[LAK on r2SCAN geometries] amorphous indium gallium zinc oxide with an atomic ratio of In:Ga:Zn = 3:2:1, O atom (bonded to 2 In and 1 Ga; 2.67 Å from the defect) at an O vacancy (charge +2; the missing O was bonded to 2 In and 1 Ga; nearest metals Ga at 2.3 Å, In at 2.5 Å, In at 2.6 Å, Zn at 2.9 Å and In at 3.1 Å) (remark: such values missed their lab check; a learned potential made the glass): NQCC C_Q for ¹⁷O = 4.64 MHz
[r2SCAN meta-GGA] a-In-Zn-O (cation ratio In:Zn = 1:2), 13 O atoms (those within 4 Å of the defect) at an O vacancy holding one H (charge +1; as H on metal; the missing O was bonded to 1 In and 3 Zn; nearest metals Zn at 1.9 Å, Zn at 1.9 Å, In at 2.4 Å, Zn at 2.8 Å and In at 3.0 Å) (remark: not checked against measurements; a learned potential made the glass; includes a lasting rearrangement of the glass; without the cell's charged background, about 0.2 eV higher per unit of positive charge): mean initial-state O 1s core-level shift (CLS) in binding energy vs. the same atoms without the defect = -0.11 eV
[r2SCAN+rVV10//rev-vdW-DF2] SiH3 adsorbed on Rh(211) with an Si precoverage of 3.7 nm⁻², 1.07 nm² cell (remark: the same calculation in rev-vdW-DF2 missed its lab check on clean surfaces; an adsorbed state may be short-lived; a bond is so stretched that an adsorbate may be little more than its pieces; the slab's lower magnetic state isn't used): change in adsorbate binding energy from the clean surface (positive = weakened, negative = strengthened) = 0.08 eV
[DD-r2SCAN] HZO (#7), substitutional Ti on the Hf site, net spin 0 μB at charge 0 and 1 μB at charge -1 (remark: such values missed their lab check): vertical emission energy for radiative capture of an electron by the defect in charge state 0 = 1.20 eV, vertical defect-to-conduction-band transition energy, initial charge -1 = 3.46 eV
[HSE06 on r2SCAN geometries] amorphous InGaZnO4, O atom (bonded to 1 In and 2 Ga; to 1 In and 3 Ga without the defect; 2.06 Å from the defect) at an O vacancy holding one H (charge -1; as H on metal; the missing O was bonded to 2 Ga and 1 Zn; nearest metals Ga at 1.4 Å, Zn at 1.9 Å, Ga at 2.3 Å, Ga at 3.0 Å and Zn at 3.4 Å) (remark: such values missed their lab check; a learned potential made the glass; it may ionize in a larger cell; metals trap two of the electrons, and in HSE06 such forms are almost never as stable as charge +1): NQCC C_Q for ¹⁷O = 2.15 MHz
[LAK on r2SCAN geometries] amorphous In2O3, O atom (bonded to 4 In; 3.45 Å from the defect) at interstitial H (charge -1; as H on metal; nearest metals In at 1.9 Å, In at 2.0 Å, In at 2.9 Å, In at 3.3 Å and In at 3.4 Å) (remark: such values missed their lab check; a learned potential made the glass; the structure isn't a minimum in HSE06; usually not the lowest form at this charge): NQCC C_Q for ¹⁷O = 2.38 MHz
[r2SCAN+rVV10] β-Si3N4(0001) with 6.0 NH2 and 6.0 NH per nm², band of the antisymmetric deformation of CH3 bonded to C (mixed with the scissor of CH2 bonded to C and N; 2 modes per cell) at the reacting site after the step N-Hf(NH2)(NEtMe)2* + NH3 → N-Hf(NH2)2(NEtMe)* + HNEtMe (earlier: Hf(NEtMe)4 binds at N-H and loses NEtMe as HNEtMe, then NH3 replaces the grafted group's NEtMe with NH2, releasing HNEtMe), 1.5 nm² cell (remark: not checked against measurements; the product may have lower forms): infrared intensity I⊥ (per cell, field perpendicular to the surface plane) = 4.4 km/mol
[HSE06 on r2SCAN geometries] extra Rh atom in phosphosilicate glass with one P to eight Si, charge 0, mean over cells (remark: not checked against measurements; the glass is a bond-switching model): activation barrier for moving 10 Å from the ground-state site = 1.51 eV